We ran r²SCAN+D4 on Bi4Sr8Rb4O19F (Fmmm, no. 69) (remark: doubtful: the moment doesn't fit the electron count, so bands are partly filled on this k-mesh) and found that its largest spin moment on one atom is 0.074 μB. When a sheet of Ta2BSe2 (R-3m) (3 layers) is calculated with r²SCAN+D3(BJ), the work function is 5.31 eV. When Zn2HgS2Se(11-20) surface (P3m1, no. 156) (d_slab = 7.9 Å) is calculated with PBEsol, the surface energy is 0.33 J/m2. When Li_Pt in Cr3Si-type PtMo3 (site fraction 1/8) is calculated with r²SCAN, the density of states within about 0.4 eV of the Fermi level is 0.908 states/eV per atom. When Ta_Hf (6-fold site) in Ti2Ni-type RhHf2 (site fraction 1/16) is calculated with PBEsol, the substitution energy is 0.55 eV. When rubidium sodium copper arsenide (RbNaCuAs) (P21/m, no. 11) is calculated with N12, the calculated widest gap near the Fermi level is 0.638 eV and the calculated gap between filled and empty levels is 0.638 eV. We ran HSE06 on Cl_I (site 3 of 3) in Ba4PI5 (P-1, no. 2) (site fraction 1/15) and found that its calculated widest gap near the Fermi level is 2.507 eV and its calculated gap between filled and empty levels is 2.507 eV. When monoclinic Y2O3(001) surface (C2/m, no. 12) (d_slab = 22.5 Å) is calculated with SevenNet-0 (machine-learned potential), the surface energy is 1.77 J/m2. In experiments on Y2O3 (monoclinic, C2/m), the mean surface energy is 2.78 J/m² (surface enthalpy). We ran HSE06 on a sheet of zirconium titanium telluride (Zr2TiTe6) (remark: doubtful) and found that its work function is 4.91 eV. When the (001) facet of Pt-Cu compound Pt2Cu (Cmcm, no. 63) (d_slab = 3.9 Å) is calculated with HSE06 (remark: doubtful: it includes the strain energy of another functional's geometry), the surface energy is 2.00 J/m2. We ran AM05 on Ag_Ga in rock-salt GaN (site fraction 1/16) (remark: doubtful: the moment doesn't fit the electron count, so bands are partly filled on this k-mesh) and found that its net spin moment of the cell is 1.418 μB and its largest spin moment on one atom is 0.327 μB. We ran OFR2 on V_Rh^{0} (10-fold site) in Rh-In compound Rh5In7 (I4mm, no. 107) (36-site supercell) and found that its density of states within about 0.4 eV of the Fermi level is 0.571 states/eV per atom. We ran r²SCAN+SOC on the (001) facet of Ta-W-Mo compound TaW2Mo8 (C2/m, no. 12) (d_slab = 11.9 Å) (remark: doubtful: it includes the strain energy of another functional's geometry) and found that its surface energy is 3.50 J/m2. We ran HSE06+D3(BJ) on Zr_Hf in scandium hafnium telluride (ScHfTe4) (P2/m, no. 10) (site fraction 1/4) and found that its substitution energy is -0.16 eV. When the (11-20) facet of Zn-Al compound Zn3Al (R-3m, no. 166) (d_slab = 5.6 Å) is calculated with r²SCAN, the density of states within about 0.2 eV of the Fermi level is 0.319 states/eV per atom. We ran PBEsol on a (10-10) film of potassium aluminum fluoride (K2AlF6) (around 10 Å in thickness, indices relative to the ordered structure's axes) and found that its work function is 7.43 eV.